With DFT-PBEsol, we obtain for tetragonal Cs<sub>2</sub>PbCl<sub>2</sub>At<sub>2</sub> [I4/mmm, no. 139] (uniaxially strained by +2% along [110], zero transverse strain) a static k value of 12.6.
Calculations on monoclinic BeCdZn<sub>2</sub>Te<sub>4</sub> [Cm, no. 8] with DFT-PBEsol yield a formation energy of -0.35 eV/atom.
With SG4, we obtain for tetragonal YRh<sub>2</sub>GeAs [I4mm, no. 107] a density of states N(E) averaged over approximately E<sub>F</sub> ± 0.2 eV of 0.550 states/eV per atom.
With hybrid DFT (HSE06), we obtain for ilmenite-type LiNbO<sub>3</sub> (+1% equibiaxial strain in (0001), other strain components zero) a theoretical direct band gap of 5.477 eV. In experiments on unstrained LiNbO3 (R3c), the smallest direct gap is 3.9 eV (single crystal, 298 K, direct transition).
Calculations on orthorhombic Sc<sub>3</sub>GeTe<sub>2</sub> [Immm, no. 71] (at the lattice parameters of Sc<sub>3</sub>SiTe<sub>2</sub>) with N12 yield a density of states N(E) averaged over approximately E<sub>F</sub> ± 0.2 eV of 0.388 states/eV per atom.
Calculations on rhombohedral RbKPtH<sub>2</sub> [R3m, no. 160] with EV93 yield an electron effective mass of 0.75 m₀.
Calculations on L12 MnPt<sub>3</sub> with DFT (r2SCAN) yield a density of states N(E) averaged over approximately E<sub>F</sub> ± 0.2 eV of 0.698 states/eV per atom, a mean magnitude of the group velocity on the Fermi surface of 4.640 10⁵ m/s, a degree of spin polarisation around E<sub>F</sub> of 21.11 % and a maximum spin magnetic moment on a single atom of 4.128 μB. Experimentally, it has an ordered moment of 3.6 μB (Cu3Au type, for Mn, 77 K, atomically ordered).
Calculations on trigonal HgCdSe<sub>2</sub> [P3m1, no. 156] with DFT-PBEsol yield a volume of 28.5 Å3/atom.